First-principles data

PET-OMAD-S (machine-learned potential) gives La₃LuS₄TeSe [P1, #1] a shear modulus (Hill average) of 12.95 GPa, a Young's modulus (Hill average) of 35.18 GPa, a highest zone-centre vibration of the computed cell of 277.5 cm⁻¹, an energy of mixing from Lu4S4TeSe and La4S4TeSe in the C2/m structure of 7.419 meV/atom, a Poisson's ratio (Hill average) of 0.358 and a longitudinal speed of sound in a polycrystal of 3.488 km/s.
SevenNet-l3i5 (machine-learned potential) predicts that AgCuSi [F-43m, #216] has a longitudinal speed of sound in a polycrystal of 4.561 km/s, a transverse speed of sound in a polycrystal of 2.001 km/s and an elastic Debye temperature of 263.3 K.
MACE-MPA-0 (machine-learned potential) gives CdZn₃Se₃Te [Cm, #8] (uniaxial strain ∥ [001]: +1.5%) a lowest optical phonon at the zone centre (negative if imaginary) of 30.62 cm⁻¹.
optB88-vdW gives Pb2GeSn [Pmm2] a density of states within about 0.2 eV of the Fermi level of 0.275 states/eV per atom.
r2SCAN+rVV10 predicts that Co₃NiCu₂In₂ [Fmmm, #69] (remark: doubtful: it relaxed to a cell whose proportions differ from the given one's by over 8%) has a volume of 13 Å³/atom.
SG4 gives CsLuO2 [R-3m] a volume of 17 Å³/atom.
GGA-PBEsol gives AgNa2BiBr6 [R3] a bulk modulus of 24 GPa.
HSE03 predicts that Sc₃Pd₂Ag [P4/mmm, #123] has a calculated band gap of 0.0 eV.
SCAN+rVV10 gives Mn₄Fe₂GeSi [P-4m2, #115] (pressurized to 16 GPa) (remark: doubtful) a density of states within about 0.2 eV of the Fermi level of 0.327 states/eV per atom, a spin polarisation near the Fermi level of 99.42 % and a largest spin moment on one atom of 2.885 μB.
r²SCAN gives Ag2GaAlS4 [I-4] an electron effective mass of 0.22 m_e.
Experiment gives Cu2CdSnS4 (tetragonal, I-42m) at ambient pressure a band gap of 1.4 eV. LDA predicts that stannite Cu2CdSnS4 [I-42m] (at 1.5 GPa) (remark: doubtful: the gap is so narrow that the bands may be crossed or inverted) has a calculated smallest direct gap of 0.037 eV.
HSE predicts that Ca₄Zn₃HgAs₄ [P1, #1] has a formation energy of -0.8 eV/atom.
HSE gives MoRh2Zn [P4/mmm] an elastic constant C13 of 177.7 GPa, an elastic constant C33 of 309.6 GPa, an elastic constant C44 of 145.1 GPa, a Poisson's ratio (Hill average) of 0.284, a longitudinal speed of sound in a polycrystal of 5.968 km/s and a transverse speed of sound in a polycrystal of 3.277 km/s.
N12-SX gives TiMo₃S₄Te₄ [P3m1, #156] a calculated band gap of 0.0 eV.
r2SCAN+D3(BJ) gives Sn2Pt2S6TeSe [Cm] a calculated band gap of 0.4 eV.
GGA-PBEsol gives Al₂AsSb [P-4m2, #115] ((001) biaxial strain, ε = +1.2%) an energy relative to the unstrained cell of 2.042 meV/atom and a mean in-plane stress, positive in tension of 1.059 GPa.
OFR2 gives Ca2SnSe3 [P-3m1] a hole mass (harmonic mean over directions) of 0.367 m_e.
r²SCAN gives VAsP [C2/m] (remark: without LO-TO splitting) a highest zone-center phonon of 391 cm-1.
HSE gives ScMo₅ [C2/m, #12] (pressurized to 12 GPa) a density of states within about 0.2 eV of the Fermi level of 0.521 states/eV per atom.
When unstrained CeO2 (fluorite, Fm-3m) is measured, the electronic permittivity is 5.31 and the refractive index is 2.1 (visible). GGA-PBEsol predicts that ceria (CeO₂) (+1.5% shear, axes [001] and [110]) has a lowest optical phonon at the zone centre (negative if imaginary) of 276.0 cm⁻¹, a mean electronic relative permittivity of 7.816 and a long-wavelength refractive index (mean over directions) of 2.796.
GGA-PBEsol gives In3GaP4 [P-4m2] (remark: without LO-TO splitting) a highest zone-center phonon of 342 cm-1.
GGA-PBEsol predicts that Ti₂CuAl₃ [Cmmm, #65] (using the Ti₂PtAl₃ cell parameters) has a density of states within about 0.2 eV of the Fermi level of 0.559 states/eV per atom, a Drude plasma energy (mean over directions) of 3.418 eV and a resistivity times mean free path, ρλ (mean over directions) of 16.54 10⁻¹⁶ Ω m².
HISS+SOC gives ZrTa3C4 [Pm-3m] a volume of 11 Å³/atom.
LDA predicts that Zr₃CuPtNiAl₃ [P-6, #174] (remark: doubtful: the average over energy may be far from the value at the Fermi level itself, and can even change the other way) has a density of states within about 0.2 eV of the Fermi level of 0.540 states/eV per atom.
HSE gives LaAg₂Al₂ [I4/mmm, #139] (uniaxial strain ∥ [110]: +2%) a volume of 22 Å³/atom.
GGA-PBEsol predicts that La4YLiS8 [I-4] has a volume of 22 Å³/atom.
vdW-DF3-opt2 predicts that Cs2AgIrCl6 [Fm-3m] (remark: without LO-TO splitting) has a highest zone-center phonon of 320 cm-1.
r²SCAN gives Pd₄Se [P-42₁c, #114] ((001) biaxial strain, ε = -3%) (remark: without LO-TO splitting) a highest zone-center phonon of 232 cm-1.
GGA-PBEsol gives HfTiCN [P-6m2, #187] a resistivity at 300 K of 32 μΩ cm.
r²SCAN predicts that Zr₄CoCu [Cmmm, #65] has a density of states within about 0.2 eV of the Fermi level of 0.657 states/eV per atom.
GFN1-xTB (tight binding) predicts that Al₂B₆N₅P₃ [P3m1, #156] ((0001) biaxial strain, ε = -1.5%) has an energy relative to the unstrained cell of 5.545 meV/atom and a mean in-plane stress, positive in tension of -6.143 GPa.
r²SCAN predicts that RhTeS₂ [C2/m, #12] ((001) biaxial strain, ε = +1.6%) has a longest distance from Rh to its first shell of neighbours of 2.392 Å and a strain normal to the (001) plane of -0.739 %.